First-principles data

reaction CCHCHCHC* → CHCHC* + CHC* on Al/Cu-terminated θ-CuAl2(101)
functional: harmonic transition-state theory on rev-vdW-DF2
remark: this method missed its lab check on barriers; the barrier may be too low, as DFT didn't follow the whole path
log10(k1/s⁻¹), forward step, T = 200 °C: 0.5
log10(k1/s⁻¹), forward step, T = 300 °C: 2.9
log10(k1/s⁻¹), forward step, T = 400 °C: 4.5
log10 of the reverse rate constant in s⁻¹ at 300 °C, per site at unit coverages: 6.2